Calculated properties

Th2PtAs2 in P63/mmc, (10-12) surface
functional: r²SCAN+rVV10
vacuum work function: 3.15 eV

tetragonal Hf2Zn (116) surface in #139
functional: r²SCAN+rVV10
vacuum work function: 3.65 eV

tetragonal In8IrLi2 (113) surface in #123
functional: r2SCAN
vacuum work function: 4.05 eV

orthorhombic CuScSi (101) surface in #62
functional: r2SCAN
vacuum work function: 3.47 eV

tetragonal As2Ni4Sm (201) surface in #136, non-spin-polarized
functional: r2SCAN
vacuum work function: 4.04 eV

monoclinic BaO4 (010) surface in #15
functional: r²SCAN+rVV10
vacuum work function: 4.68 eV

Y2NiP2 in P63/mmc, (10-13) surface, no spin
functional: r2SCAN
vacuum work function: 3.84 eV

orthorhombic Mg2PPd6 (013) surface in #71
functional: r2SCAN
vacuum work function: 4.43 eV

orthorhombic NiSi2Y (001) surface in #63, non-spin-polarized
functional: r2SCAN
vacuum work function: 4.12 eV

TiHg in P4/mmm, (110) surface
functional: r2SCAN
vacuum work function: 4.06 eV

tetragonal AgSc2Si2 (201) surface in #127
functional: r²SCAN+rVV10
vacuum work function: 4.17 eV

monoclinic Ga2LaMg3 (51-2) surface in #12
functional: r2SCAN
vacuum work function: 3.74 eV

ZrB in R-3m, (0001) surface
functional: r²SCAN+D4
vacuum work function: 4.71 eV
measured: ZrB (Fm-3m): work function = 4.48 eV

hexagonal C2CrTi (10-10) surface in #194, non-spin-polarized
functional: PBEsol
vacuum work function: 4.04 eV

LaIr2Al2 in P4/nmm, (112) surface
functional: r2SCAN
vacuum work function: 3.93 eV

monoclinic BNiRh (111) surface in #12, non-spin-polarized
functional: r2SCAN
vacuum work function: 5.18 eV

orthorhombic Ge2Sc (151) surface in #63
functional: r2SCAN
vacuum work function: 3.65 eV

orthorhombic RhSr4 (010) surface in #64
functional: r²SCAN+rVV10
vacuum work function: 2.63 eV

monoclinic BaMn3O6 (010) surface in #12
functional: r2SCAN
vacuum work function: 4.21 eV

orthorhombic Ba2Ge5Pt3 (101) surface in #72
functional: r2SCAN
vacuum work function: 3.50 eV

hexagonal CTeY2 (10-10) surface in #194
functional: r2SCAN
vacuum work function: 3.95 eV

cubic Hf (211) surface in #229
functional: r2SCAN
vacuum work function: 3.72 eV
measured: Hf (β, Im-3m): work function = 3.53 eV

Zr2MoSi2 in P4/mbm, (111) surface
functional: r2SCAN
vacuum work function: 4.16 eV

Zr2TcCo in Fm-3m, (211) surface
functional: r2SCAN
vacuum work function: 3.53 eV